Calculated properties

HSE06 gives a pair made of C at the O position and Zr at the Ga position in monoclinic gallium sesquioxide (remark: shallow levels aren't counted) a lowest stable charge of -1 e.
r²SCAN+rVV10 gives Hf2S3Se (P-3m1, #164) a layer thickness between outermost nuclei of 3.24 Å, a layer strain when freed of 0.0 %, a layer spacing in the crystal of 5.99 Å and a shortest contact between layers of 3.63 Å.
r²SCAN+U+rVV10 predicts that I4LiV (P-1, #2) has a nearest neighbours (V–I) of 2.75 Å and a nearest neighbours (Li–I) of 2.90 Å.
r2SCAN gives a BaO3Sr2(103) slab (Immm, #71) (BaO3Sr2-terminated, with BaO3Sr2 beneath) a tensile surface stress averaged over directions of 1.7 N/m.